Simulation summary

Ga2 Th1 in P6/mmm, No. 191 | r2SCAN (remark: doubtful) | density of states within about 0.4 eV of the Fermi energy 0.269 states/eV per atom